First-principles data

Formula  Space group  Method  Magnetic moment [μB/atom]
orthorhombic Mo₂SiS₆  Aem2, no. 39  r2SCAN+rVV10  0.0
cubic manganese chromium oxide (Mn₃CrO₆)  Ia3̄, no. 206  HSE06  0.0